Task: estimate the r2SCAN+U result for monoclinic PbFeGe₃O₇(OH)₂·H₂O (space group P2₁/m).
Answer: highest magnetic moment on any atom 3.45 μ_B, magnetization 0.00 T and energy advantage of parallel spin alignment over the best alternative arrangement -2 meV per magnetic atom

Task: estimate the HSE06 hybrid DFT result for cubic ordered InI₀.₅Br₀.₅ (space group Fm-3m).
Answer: calculated direct band gap 1.36 eV

Task: estimate the HSE06 hybrid DFT result for ilmenite NaO₃Sb.
Answer: calculated direct band gap 4.93 eV
As measured, it has a band gap of 3.6 eV (ilmenite).

Q: What does DFT (PBEsol) give for CaMg2Pt (space group Cmcm)?
A: The intrinsic resistivity at 300 K is 12.7 μΩ-cm.

Q: What does r2SCAN meta-GGA give for normal spinel Mg2SnO4 (space group Fd-3m)?
A: The conduction-band density of states effective mass is 0.31 m_e, the electron effective mass in the lightest direction is 0.32 m_e, the m*e along the heaviest axis is 0.32 m_e, the energy separation to the next conduction band at the CBM is 2.12 eV, the hole DOS mass is 7.87 m_e and the mh* along the lightest direction is 2.37 m_e.

Task: estimate the r2SCAN meta-GGA result for tetragonal CaPd₂Si₂ (space group I4/mmm).
Answer: bandwidth of hyperbolic dispersion 0.00 eV, CIELAB lightness 81, minimum principal-axis plasma energy ħω_p,min 5.19 eV, quasi-static Q_LSPR (−ε1/ε2) at 633 nm 0.92, optical reflectance for 633 nm light 67 % and luminous transmittance T_lum at a film thickness of 10 nm 44 %

Q: What does DFT (PBE) give for cubic CaInPd₂ (space group Fm-3m) (wavelength: 633, thickness: 10)?
A: The minimum principal-axis plasma energy ħω_p,min is 6.65 eV, the optical reflectance for 633 nm light is 64 %, the quasi-static Q_LSPR (−ε1/ε2) at 633 nm is 1.01, the CIELAB lightness is 77, the CIELAB a* is 8 and the CIE 1976 colour parameter b* is 9.

Q: What does DFT (PBEsol) give for monoclinic H₂Na₂O (space group Cm)?
A: The ΔEf is -0.86 eV/atom.